Computed values

compound	symmetry	case	functional	remark	result	experiment
MoSe2: monolayer MoSe2 with 1 F, 1 Mo and 1 O added, and 1 Se removed, structure ce14ea	-	-	our DFT code (PBEsol)	-	energy from the start -6.50 eV	-
YNiRuGe2	I-4m2	-	r²SCAN	-	calculated band gap 0.00 eV	-
SrPtAl	Pnma	-	r²SCAN	-	magnetic moment 0.00 μB per atom	-
KAs4O6F	C2/m	-	DD-RSH-CAM	-	calculated band gap by DD-RSH-CAM 5.78 eV	-
(Zn, Te)-codoped GaSb (10^18.6 and 10^17.55 cm⁻³, respectively) grown at 400 °C with anion share 1 under a hydrogen partial pressure of 10^−1 bar and post-annealed at 400 °C	-	-	VASP (PBEsol with hybrid band edges)	in holes, at the solubility limit	log10 of the doping limit per cm³ 20.21	-
CsPaO3	R-3	-	HSE06	-	calculated band gap 5.47 eV	-
hexagonal BN	-	-	HSE06+D3	-	formation energy -1.35 eV per atom	formation enthalpy -60.7 kcal/mol (hexagonal, 298 K, combustion calorimetry)
TlPbI3(010)	Cmcm	-	r2SCAN+rVV10	-	surface energy 0.23 J/m²	-
Ir3PtB(0001)	P-3m1	-	r²SCAN	-	work function 5.63 eV	-
Cl–Si–O–Si(NH)(O)–Br surface dimer (strain ε = +2%)	-	-	PBE	-	strain and crowding energy 0.83 eV per dimer; ionisation energy 5.55 eV	-
ZnSb2O6	P-31m	-	r²SCAN	-	density 6.43 g/cm³; energy above competing phases 79 meV/atom; cohesive energy 4.15 eV/atom	ZnSb2O6 (tetragonal, C4 type, P42/mnm): density 6.75 g/cm³
Na2PdAs2	Cmcm	-	HSE06	-	calculated band gap 0.88 eV	-
RaZnOS	Cmcm	-	HSE06	-	calculated least direct gap 3.30 eV	-
LaPtGa	Pnma	-	BEEF-vdW	-	magnetic moment 0.00 μB per atom	-
Ba3La3Rh11	P3m1	(0001) surface	PBE	-	surface energy 0.22 J/m²	-
SmZnPO	R-3m	-	HSE06	4f levels left out	calculated band gap 1.89 eV	-
MgGeAs2	I-42d	-	HSE06	-	calculated least direct gap 1.51 eV	-
LaLuSe3	Cmcm	-	HSE06	-	calculated band gap 1.17 eV	-
Nb5NiSn3	P63/mcm	-	r²SCAN	-	calculated band gap 0.00 eV	-
ScGeSbO6	P-31c	-	r²SCAN	-	calculated band gap 4.30 eV	-
ScHF	R-3m	-	vdW-DF-cx	-	exfoliation energy 16.4 meV/Å²	-
antiperovskite La3AlN(110)	-	-	r2SCAN+rVV10	-	work function 2.30 eV	-
Rb3YF6	P21/c	-	r²SCAN	-	formation energy -3.56 eV per atom	-
Ca2La3H13	C2/m	-	r²SCAN	-	volume 11.6 Å³ per atom	-